Computed values

[r2SCAN+rVV10//rev-vdW-DF2] the reaction CCHC* → CHC* + C* on Rh(211) precovered with 19.7 O per nm², 1.07 nm² cell (remark: the same calculation in rev-vdW-DF2 missed its lab check on clean surfaces' barriers; the surface itself rearranges; the energy of spin polarization is rev-vdW-DF2's; may include a further rebuilding of the surface; the slab's lower magnetic state isn't used): difference in gas-referenced transition-state energy between the covered and clean surfaces (covered − clean) = 3.53 eV
[PBEsol] amorphous Ru48Ta12C40, melt-quenched (remark: some light atoms bonded to each other; a learned potential made the glass): typical nearest Ta–Ta distance = 3.09 Å, typical separation between each Ta atom and its closest C atom = 2.15 Å, typical separation between each Ta atom and its closest Ru atom = 2.63 Å, typical nearest C–C distance = 2.79 Å, typical separation between each C atom and its closest Ru atom = 2.00 Å, typical nearest Ru–Ru distance = 2.64 Å